At the r2SCAN level, Mn₂Co₃Sn (space group P-3m1, #164) shows a mass per unit volume of 8.856 g cm⁻³, an average distance from each atom to its closest neighbor of 2.482 angstrom, a lattice parameter a of 4.136 angstrom, a length of lattice vector c of 5.130 angstrom and a Sn-site bond length averaged over the 8 nearest neighbours of 2.567 angstrom.